{"compound": "sodium americium selenide (NaAmSe2)", "space_group": "R-3m, rhombohedral", "method": "HSE06", "calculated least direct gap [eV]": 1.68}
{"compound": "Zr4Ir3Pd", "space_group": "Pm", "method": "r²SCAN", "elastic constant (C44) [GPa]": 76.9, "elastic constant (C55) [GPa]": 45.2, "elastic constant (C66) [GPa]": 56.6, "elastic constant (C15) [GPa]": -3.4, "elastic constant (C25) [GPa]": -3.4, "elastic constant (C35) [GPa]": 0.1}
{"compound": "indium orthotantalate", "space_group": "Pbcn, orthorhombic", "method": "r²SCAN", "electron density of states mass [m_e]": 1.1, "effective density of conduction states at 300 K [per cm³]": 3.1e+19, "distance to the next conduction band [eV]": 0.33, "hole mass [m_e]": 2.7, "hole density of states mass [m_e]": 4.9, "effective density of valence states at 300 K [per cm³]": 2.7e+20}
{"compound": "EuCd2 intermetallic", "space_group": "Imma, orthorhombic", "method": "r²SCAN", "magnetic moment [μB/atom]": 0.00}
{"compound": "MgRh2Zn intermetallic", "space_group": "P4/mmm, tetragonal", "method": "r²SCAN", "mean Bader charge (Mg) [e]": 1.60, "mean Bader charge (Rh) [e]": -0.97, "mean Bader charge (Zn) [e]": 0.34}
{"compound": "NaGdSiS4", "space_group": "P21, monoclinic", "method": "r²SCAN", "hole mass (along b) [m_e]": 1.2, "hole mass (at 12° from [10−1]) [m_e]": 1.6, "hole mass (along [101]) [m_e]": 12}
{"compound": "cesium sodium zirconium chloride (CsNaZrCl6)", "space_group": "P-31c, trigonal", "method": "r2SCAN+rVV10 shifted to the HSE06 gap", "onset of direct absorption at 1 per μm [eV]": 5.23, "calculated onset above band gap [eV]": 0.03, "onset of direct absorption at 10 per μm [eV]": 5.37, "direct absorption at 589 nm [per μm]": 0.00, "efficiency of an ideal solar cell 0.5 μm thick by direct absorption [%]": 0.0}
{"compound": "lithium thallium plutonium bromide (LiTl2PuBr6)", "space_group": "P21/c, monoclinic", "method": "r2SCAN+U", "sizes of spin moments (with spin-orbit coupling, Pu) [μB]": 4.64, "net spin moment (with spin-orbit coupling) [μB per formula unit]": 4.85}
{"compound": "gold tin selenide (AuSn2Se4)", "space_group": "Cc, monoclinic", "method": "r2SCAN+rVV10", "mean Bader charge (Au) [e]": 0.07, "mean Bader charge (Sn) [e]": 1.18, "mean Bader charge (Se) [e]": -0.61}
{"compound": "Tl4La3YS8", "space_group": "R-3m", "method": "r2SCAN+rVV10", "field gradient Vzz (La) [×10²¹ V/m²]": 6.04, "field gradient's asymmetry (La)": 0.25, "quadrupole coupling size (La) [MHz]": 30.1, "highest NQR line (La) [MHz]": 6.41, "field gradient Vzz (Y) [×10²¹ V/m²]": 1.73, "field gradient's asymmetry (Y)": 0.00}
{"compound": "tantalum niobium vanadium oxide (TaNbVO6)", "space_group": "P-31c, trigonal", "method": "r2SCAN+U", "shear modulus [GPa]": 114, "Young's modulus [GPa]": 292, "Poisson ratio": 0.28, "density [g/cm³]": 6.95, "hydrostatic bulk modulus [GPa]": 220, "universal anisotropy index": 0.47}
{"compound": "BaSr2Ag intermetallic", "space_group": "Pnma, orthorhombic", "method": "r²SCAN", "volume [Å³/atom]": 45.5}
{"compound": "thallium cadmium uranium oxide (Tl2Cd2UO6)", "space_group": "C2/m, monoclinic", "method": "r2SCAN with spin–orbit coupling", "valence spin splitting [meV]": 0.00, "valence spin splitting coefficient α [eV Å]": 0.00, "conduction spin splitting [meV]": 0.00, "conduction spin splitting coefficient α [eV Å]": 0.00}
{"compound": "CaYAuZn intermetallic", "space_group": "F-43m, cubic", "method": "r²SCAN", "wavelength (dip in reflectance) [nm]": 570, "reflectance (dip in reflectance) [%]": 39}
{"compound": "Sc2AgZn2 intermetallic", "space_group": "P4/mbm, tetragonal", "method": "r²SCAN", "volume [Å³/atom]": 18.5}
{"compound": "Ta2VMo intermetallic", "space_group": "Fm-3m, cubic", "method": "r²SCAN", "plasma frequency [eV]": 4.98, "rms Fermi velocity [×10⁵ m/s]": 4.47, "resistivity times mean free path [×10⁻¹⁶ Ω m²]": 9.96}
{"compound": "cesium iron oxide (Cs8Fe2O7)", "space_group": "P21/c, monoclinic", "method": "r2SCAN+U", "magnetic moment [μB/atom]": 0.00}
{"compound": "NbW3Te6Se2", "space_group": "Pmm2", "method": "r2SCAN+rVV10", "elastic constant (C11) [GPa]": 146, "elastic constant (C12) [GPa]": 13.2, "elastic constant (C13) [GPa]": 30.4, "elastic constant (C22) [GPa]": 44.2, "elastic constant (C23) [GPa]": 14.5, "elastic constant (C33) [GPa]": 143}
{"compound": "Ba4SnSbO", "space_group": "Cmcm, orthorhombic", "method": "HSE06", "calculated band gap [eV]": 0.00}
{"compound": "copper indium vanadium sulfide (CuInV4S8)", "space_group": "I-4m2, tetragonal", "method": "r²SCAN", "distance to the next valence band of its spin [eV]": 0.00}
{"compound": "gadolinium aluminum germanide (Gd2AlGe6)", "space_group": "C2/m, monoclinic", "method": "r²SCAN", "mean Bader basin volume (Gd) [Å³]": 18.4, "mean Bader basin volume (Al) [Å³]": 8.2, "mean Bader basin volume (Ge) [Å³]": 23.2}
{"compound": "silver(III) fluoride", "space_group": "Pnma, orthorhombic", "method": "r²SCAN", "field gradient Vzz (Ag) [×10²¹ V/m²]": -0.57, "field gradient's asymmetry (Ag)": 0.27}
{"compound": "IrAuIn3 intermetallic", "space_group": "P2, monoclinic", "system": "193Ir Mössbauer spectrum", "method": "r²SCAN", "isomer shift against Ir metal (Ir) [mm/s]": -0.44}
{"compound": "PrCuAl intermetallic", "space_group": "P-62m, hexagonal", "method": "r²SCAN", "shear modulus [GPa]": 31.6, "Young's modulus [GPa]": 82.9, "Poisson ratio": 0.31, "density [g/cm³]": 6.14, "hydrostatic bulk modulus [GPa]": 71.9, "universal anisotropy index": 0.76}